crystal	symmetry	case	method	remark	result
single WSe2 sheet	-	one impact of a neutral 15 eV Ar atom, normal incidence (polar angle 0°), impact parameter 0.1 Å to the highest atom (Se), 0.10 Å to top Se and 1.81 Å to W 1.7 Å below the top, slab temperature 0 K, at the force maximum on the projectile	r²SCAN+rVV10 on r²SCAN geometries	not checked against measurements; one trajectory, not a mean	potential energy referenced to the undisturbed surface and a distant projectile 10.30 eV
amorphous Ga-Zn oxide (Ga:Zn = 2:1)	-	O atom (neighbours Zn at 1.90 Å (which has 4 O), Zn at 1.92 Å (4 O), Zn at 2.02 Å (5 O), Zn at 2.16 Å (5 O); 3.2 Å from the defect) at interstitial H (charge -1; as H on metal; nearest metals Zn at 1.7 Å, Ga at 1.7 Å, Ga at 3.2 Å, Ga at 3.3 Å and Ga at 3.4 Å)	LAK on r²SCAN geometries	such values missed their lab check; a learned potential made the glass; usually not the lowest form at this charge; includes a lasting rearrangement of the glass	¹⁷O QCC (C_Q) 2.32 MHz; EFG asymmetry parameter η 0.19
monoclinic HfO2	P21/c	W on Hf's site next to a vacancy of Hf, net spin 0 μB at charge -2 and 1 μB at charge -3	DFT-HSE06	the host also self-traps holes; such values missed their lab check	FWHM at 0 K of the luminescence from hole capture by a centre of charge -3 0.53 eV
amorphous In-Ga-O with In:Ga = 3:1	-	H atom (of a hydroxyl; nearest O at 1.022 and 1.49 Å; its O has In at 2.18 Å (which has 6 O), In at 2.20 Å (6 O), In at 2.24 Å (6 O)) at interstitial H (charge +1; as a hydroxyl; nearest metals In at 2.4 Å, In at 2.4 Å, In at 2.8 Å, In at 2.9 Å and In at 2.9 Å)	HSE06 on r²SCAN geometries	such values missed their lab check, which had only other elements; a learned potential made the glass	C_Q(²H) 0.144 MHz; EFG asymmetry parameter η 0.16
alpha-cristobalite SiO2 (101) surface carrying 4.9 × 10¹⁴ single silanols/cm²	-	band of the antisymmetric C-H stretch of CH3 bonded to Si (6 modes per cell) at the reacting site before the step O-SiMe3* + MoO2Cl2 → O-MoO2Cl* + SiMe3Cl (earlier: SiMe3(NMe2) binds at O-H and loses NMe2 as HNMe2), cell covering 1.6 square nanometres	DFT-PBEsol	not checked against measurements	out-of-plane IR intensity per cell 7.8 km/mol
SiH3N(CH3)2 adsorbed at Ni/Si-terminated NiSi(111) with 1.9 nm⁻² of pre-adsorbed Me-amd	-	1.54 nm² cell, Me-amd: N,N'-dimethylacetamidinate	rev-vdW-DF2	the layer rearranges into a higher form than its reference, and a lower one may exist; an adsorbed state may be short-lived; the search may have missed a lower arrangement of the layer	d(N_ads–Si_surf), shortest 1.90 Å; d(Si_ads–Ni_surf), shortest 2.40 Å; shortest bond from adsorbate Si to surface Si 2.42 Å; d(H_ads–Ni_surf), shortest 1.59 Å; d(C–N) in the adsorbate 1.48 Å; d(N–Si) in the adsorbate 2.16 Å
AlN	-	defect pair of zinc incorporated on the aluminum sublattice and a nitrogen vacancy, net spin moment: 0 μB for charge 0, 1 μB for charge -1	DD-r²SCAN	such values missed their lab check	vertical PL energy, conduction band electron captured by the defect at q = 0 0.37 eV; vertical photoionisation energy for electron release from charge state -1 2.20 eV; Eem for hole capture at q = -1 (vertical, if radiative) 4.45 eV; Franck-Condon photoionization energy for hole release from charge 0 6.28 eV
first transition state in the aqueous cleavage of the Sn-O bond of Sn(OH)3-OIn(OH)2(H2O) (a cluster model of an oxide of In, Ga, Zn or Sn, such as IGZO or ITO) by HF2⁻	-	3 further explicit waters, etchant at 1 mol/L, a path on which the metal first binds the new group; at this point: Sn-F forms	B3LYP-D4/C-PCM	-	internuclear distance of the scissile Sn–O bond to the leaving group 2.143 Å; imaginary frequency magnitude 101 cm^-1; interatomic distance r(Sn-F) for the developing bond 2.931 Å; angle between the forming bond and the leaving-group bond 95 °
bixbyite In2O3	-	chromium incorporated on the indium sublattice, charge +2, spin 1/2, on the In site with 6 O at a mean 2.19 Å, about C2 symmetry, nucleus: In with 6 O at 2.16 to 2.33 Å, 3.73 Å from the atom with the most spin, mean of 2 alike	DD-PBE0 on HSE06 geometries	-	NQCC of ¹¹⁵In 181 MHz; site spin magnetisation (Voronoi-cell integration) 0.001 electrons
an O vacancy with 2 N in place of 2 O beside it near the interface of amorphous SiO2 on amorphous InGaZnO4	-	1.6 Å into the amorphous SiO2 from interface 1	DFT-HSE06	one site in one model; a lower electronic state wasn't relaxed; includes a wider rearrangement of the stack; an unsure charge correction; this method missed its lab check	(+6/+4) charge transition level above the a-InGaZnO4 VBM 0.51 eV; (+4/+3) charge transition level above the a-InGaZnO4 VBM 1.31 eV
WO3	P21/c	interstitial Ru	r²SCAN with HSE06 band edges	a lower state may be missing; a further charge may be stable	most positive stable charge state 6 e; minimum stable charge q_min 1 e
clean Mo(110)	-	band of the symmetric C-H stretch of CH2 bonded to C and three Mo (one mode per cell) at the reacting site before the step Et* + H* → C2H6 (earlier: C2H6 dissociates at a bond to H), cell covering 1.1 square nanometres	r²SCAN+rVV10	such values missed their lab check in r2SCAN+rVV10	harmonic frequency 2668 cm^-1; harmonic freq. (deuterated, H → D) 1939 cm^-1
a single Ta adatom on Ir(111) under 1.5% of biaxial tension	-	-	transition-state theory on PBEsol with r²SCAN+rVV10's prefactor	not checked against measurements	per-path rate constant for hopping in the lowest-barrier direction at 25 °C 210 s⁻¹; per-path rate constant for hopping in the lowest-barrier direction at 100 °C 22000 s⁻¹; per-path rate constant for hopping in the lowest-barrier direction at 250 °C 4.5e+06 s⁻¹; per-path rate constant for hopping in the lowest-barrier direction at 400 °C 8.6e+07 s⁻¹
Ta2N	#164	unsupported Ø 0.81 nm nanowire with [2-1-10] axial orientation, made, 12 atoms per unit cell, composition Ta8N4, T = 300 K, transport along the wire axis	DFT-r2SCAN	not checked against measurements; magnetic here, unlike the bulk, perhaps spuriously	Sharvin conductance 2.29 G₀; ballistic conductance normalised to cross-sectional area 0.340 ×10¹⁵ S/m²; Sharvin conductance per unit area relative to the bulk value 0.483; conductivity ratio σ/σ_bulk assuming equal, constant relaxation times 0.178; ballistic conductance fraction max(G↑, G↓)/(G↑ + G↓) 50 %
non-crystalline In–Ga–Zn oxide with [In]:[Ga]:[Zn] = 1:1:2	-	Zn atom (bonded to 4 O; 3.48 Å from the defect) at an O vacancy with one H 3.7 Å away (charge -1; as H on metal; the missing O was bonded to 2 Ga and 1 Zn; the metals nearest to the vacant site are Zn at 1.4 Å, In at 1.9 Å, Zn at 2.3 Å, Ga at 3.0 Å and Zn at 3.3 Å)	DFT-r2SCAN	not checked against measurements; a learned potential made the glass; metals trap two of the electrons, and in HSE06 such forms are almost never as stable as charge +1; without the cell's charged background, about 0.2 eV higher per unit of positive charge; with the core hole its sign may differ	initial-state Zn 1s core-level binding energy shift relative to the Zn average in the defect-free film -0.06 eV; initial-state zinc 1s core-electron binding energy minus that of the same atom without the defect 0.15 eV
Rh	Fm-3m	cleavage through a sheet of Ca on Rh sites in the (111) plane, 4.0 Ca per nm² or 1 per 4 primitive cells of the plane, neutral cell, cut between atomic planes 2.19 Å apart	RPBE on rescaled r²SCAN geometries	not checked against measurements; may be of another magnetic state	W_sep(with Ca) − W_sep(pure) per Ca atom for rigid cleavage -0.75 eV; critical stress σc for rigid cleavage, estimated at the r²SCAN peak-stress opening 24.3 GPa; relative change in peak traction compared with the pure crystal, estimated at the r2SCAN peak opening -18.5 %
amorphous In-Ga-O with In:Ga = 1:2	-	O atom (bonded to 1 In and 2 Ga; 3.04 Å from the defect) at an O vacancy holding one H (charge +1; as H on metal; the missing O was bonded to 2 In and 1 Ga; nearest metals Ga at 1.9 Å, In at 2.7 Å, Ga at 3.0 Å, Ga at 3.2 Å and In at 3.2 Å)	LAK on r²SCAN geometries	such values missed their lab check; a learned potential made the glass	¹⁷O QCC (C_Q) 5.37 MHz
Ge(111), with one H on each top Ge atom	-	reaction Ge-H* + AlMe3 → Ge-AlMe2* + CH4 (ligand exchange on a hydrogen-ended surface), 1.25 nm² cell	r²SCAN+rVV10	not checked against measurements	activation barrier relative to the adsorbed state 0.80 eV; apparent barrier referenced to separated reactants 0.35 eV; reverse barrier from the adsorbed products 1.45 eV; overall activation energy, largest rise from any state to a later one, with desorption included 0.80 eV
clean Si(001)-2×1, with its top two layers of Ge	-	band of the As-H stretch of AsH2 bonded to Ge (2 modes per cell) at the reacting site after the step AsH3(g) → AsH2* + H* (at the two atoms of one dimer (bare Ge and bare Ge)), cell covering 2.4 square nanometres	rev-vdW-DF2	not checked against measurements; the product may have lower forms	out-of-plane IR intensity per cell 3.8 km/mol
polar orthorhombic (Pca21) HfO2 with La on 12.5% of the cation sites and F on 6.25% of the anion sites	-	stress-free, one quasi-random Hf28La4O60F4 cell	DFT-PBEsol	not checked against measurements	polycrystalline bulk modulus in the Hill approximation 199 GPa; polycrystalline shear modulus in the Hill approximation 93 GPa
amorphous In-Ga-O with In:Ga = 1:1	-	O atom (bonded to 2 In and 1 Ga; 2.73 Å from the defect) at interstitial H (charge -1; as a hydroxyl; nearest metals Ga at 2.4 Å, In at 2.7 Å, In at 2.8 Å, Ga at 3.0 Å and Ga at 3.1 Å)	LAK on r²SCAN geometries	such values missed their lab check; a learned potential made the glass; it may ionize in a larger cell; metals trap two of the electrons, and in HSE06 such forms are almost never as stable as charge +1	¹⁷O QCC (C_Q) 5.12 MHz
Zn-doped GaSb (F-43m, 6.25% of Ga sites substituted, 1.1×10²¹ cm⁻³)	-	neutral dopants in a periodic supercell, lattice constants fixed at the undoped r2SCAN+rVV10 values, without SOC	TASK on r²SCAN geometries	not checked against measurements	band velocity at the Fermi surface normalized to the undoped band's (corrected for the dopant array's band folding) 1; unfolded-band spectral weight at kF 93 %; zinc admixture in the band at the Fermi energy 2.7 %; contribution of the replaced host atom to the band at the Fermi surface before doping 1.5 %
β-Si3N4(10-10) with surface densities of 4.5 nm⁻² for NH2 and 4.5 nm⁻² for NH	-	band of the umbrella of CH3 bonded to Si (3 modes per cell) at the reacting site after the step N-H* + SiMe3(NMe2) → N-SiMe3* + HNMe2, cell covering 1.3 square nanometres	DFT-PBEsol	not checked against measurements; the product may have lower forms	out-of-plane IR intensity per cell 29 km/mol
amorphous-phase ZrSiO4	-	one N2 molecule, at one cell's bottleneck, in a ring of 1 Zr, 6 Si and 7 O atoms, centred 1.69 Å from the nearest atom of the undisturbed glass, closest contact N to O 2.46 Å	PBE0-D3(BJ) on r²SCAN+rVV10 geometries	not checked against measurements; a learned potential made the glass	activation energy for permeation, from the gas phase to the top of the easiest path through the glass 2.12 eV; diffusion activation energy ED (maximum along the most favourable pathway through the glass, measured from the most stable site) 2.20 eV
adsorbate-free rutile GeO2(110)	-	etch step *GeBr2 + HBr(g) → *GeBr2-Br + H (on 1 O) (HBr splitting its H-Br bond; once the site has reacted with 2 HBr), computational cell spanning 1.07 nm² in the surface plane	r²SCAN+rVV10	not checked against measurements; other bonds change too; sensitive to the slab's thickness; the product isn't quite the equation's	activation energy of the reverse reaction 0.34 eV
polar o-Hf0.5Zr0.5O2 with 12.5% of the cations replaced by Ce	-	lattice-matched to the polar phase's (001) plane under +2% biaxial strain, own minimum-energy orientation, cation disorder from a single Hf14Zr14Ce4O64 SQS	DFT-PBEsol	not checked against measurements	ΔE relative to the polar Pca2_1 film -11.7 meV per formula unit
an O vacancy near the interface of amorphous SiO2 on β-Ga2O3(-201)	-	5.1 Å into the amorphous SiO2 from interface 1, total charge 0, reaction: Si-Si + a free H atom → Si• + H-Si, or a bridge of H	DFT-r2SCAN	one path at one site in one model; not checked against measurements	activation energy of the reverse reaction 1.30 eV
4H-SiC	-	defect pair of aluminum incorporated on the silicon sublattice and phosphorus incorporated on the carbon sublattice, 4H polytype, charge 0, on the C site with 4 Si at 1.89 Å and the Si site with 4 C at 1.88 to 1.89 Å, atom: Al with 3 C at 1.94 Å and 1 P at 2.23 Å, part of the defect	PBEsol ΔSCF on r²SCAN geometries	such values missed their lab check, which had only other elements	Al 2p XPS chemical shift vs. Al on the Si site (q = -1) 0.48 eV
non-crystalline In–Ga–Zn oxide with [In]:[Ga]:[Zn] = 3:2:1	-	Ga atom (neighbours O at 1.81, 1.83, 1.87 and 1.99 Å; nearest metal In at 3.04 Å), defect-free quenched configuration #3	DFT-r2SCAN	not checked against measurements; a learned potential made the glass	initial-state Ga 1s core-level binding energy shift relative to the Ga average in the defect-free film 0.34 eV
clean GaAs(111)B-2×2	-	reaction InCl(g) → InCl* (adsorption of a growth species), 1.66 nm² cell	ωB97M-V//r²SCAN+rVV10	not checked against measurements; a bond of the slab itself opens	adsorption energy E_ads (negative if bound) -0.87 eV
gas-phase protolysis SiH(N(CH3)2)3 + HCOOH → SiH(N(CH3)2)2(OCHO) + HN(CH3)2	-	-	transition-state theory with Eckart tunneling on ωB97M-V//ωB97X-D3(BJ)	this method missed its lab check on rates; overstated, as the saddle lies below the reactants	log10 of the per-collision reaction probability at 100 °C in the high-pressure limit -3.2; log10 of the per-collision reaction probability at 200 °C in the high-pressure limit -3.9; log10 of the per-collision reaction probability at 300 °C in the high-pressure limit -4.3; log10 of the per-collision reaction probability at 400 °C in the high-pressure limit -4.5
ZnSe	-	defect pair of a zinc vacancy and hydrogen in an interstitial position, charge -1, C3v symmetry, atom: the defect's H, with 1 Se as neighbours	DFT-r2SCAN	-	largest principal self-force constant with all other atoms frozen 18.8 eV/Å²; intermediate principal value of the onsite force-constant tensor Φii (all other atoms clamped) 0.85 eV/Å²; smallest eigenvalue of the on-site force-constant matrix with all other atoms held fixed 0.85 eV/Å²; EZP(H) − EZP(D) in the harmonic approximation 58 meV